Simulation summary

According to r²SCAN+rVV10, the etch step *Al + *NH2 + HF(g) + H2O(g) → *Al-F + H2O(g) + NH3(g) (HF turning NH2 into NH3, with H2O as the proton's relay) on AlN(10-10), with one NH2 on each top Al and one H on each top N (0.93 nm² cell) has a length of the new Al-F bond in the product of 1.69 Å.